formula & symmetry & case & functional & remark & result \\
\hline
Ca$_2$GeP$_2$ & #36 & $\mathrm{V_{P}}^{0}$ (5-fold site), 30-atom simulation cell, with respect to the elemental phases & r2SCAN & - & formation enthalpy 1.88 eV \\
Ti$_5$Nb$_2$ & #15 & (001) facet, d$_{slab}$ = 8.0 Å & PBEsol & - & work function 3.53 eV \\
ordered Ga$_{0.75}$Al$_{0.25}$P$_{0.25}$As$_{0.75}$ & #25 & $\mathrm{Hg_{Al}}$, 1 out of 4 & BEEF-vdW & doubtful: it includes the strain energy of another functional's geometry & energy of substitution 2.28 eV \\
Ga3Al4BN8 & Cm & neutral Al vacancy (site 2 of 3), 32-atom cell, from the pure elements & r2SCAN+D3(BJ) & doubtful & formation enthalpy 9.14 eV \\
ordered In$_{0.4}$Ga$_{0.6}$P & #119 & - & HSE06 & - & unit-cell parameter a 3.979 Å; lattice constant c 28.33 Å; calculated density 4.395 g/cm^3; mean distance to the closest neighbouring atom 2.428 Å; smallest interatomic separation 2.387 Å \\
4H hexagonal perovskite BaCrO$_3$ & - & $\mathrm{V_{Cr}}^{0}$, 40-atom simulation cell, with respect to the elemental phases & PBEsol & not the ground state & formation enthalpy 3.62 eV \\
Hf$_4$TiCN$_4$ & #87 & $\mathrm{As_{N}}$, 1 out of 16 & WC & - & electronic density of states near the Fermi level (within about 0.4 eV) 0.321 states/eV per atom \\
BeCd3TeSe3 & R3m & - & HSE06 & - & theoretical band-gap energy 1.89 eV \\
ordered In$_{0.5}$Al$_{0.5}$As$_{0.25}$Sb$_{0.75}$ & #156 & - & HSE06 & - & theoretical band-gap energy 0.38 eV \\
Ga$_3$Al$_{19}$In$_2$Sb$_{24}$ & #157 & pair arrangement: intermediate & PBEsol & - & pair interaction energy (negative = attractive) -0.026 eV \\
orthorhombic Ba$_2$SiO$_4$ & - & vanadium incorporated on the silicon sublattice, 1 out of 4 & HSE06 & - & theoretical maximum bandgap in the neighbourhood of the Fermi energy 2.725 eV; theoretical E$_{gap}$ (HOMO-LUMO) 2.645 eV; total spin magnetic moment of the cell 1 μB; highest spin moment of any atom 0.746 μB \\
In$_3$NPSb & #8 & - & OFR2 & - & electronic density of states near the Fermi level (within about 0.4 eV) 0.136 states/eV per atom \\